C15 Laves phase TaV2, (331) face
functional: r²SCAN
surface energy σ: 2.99 J m-2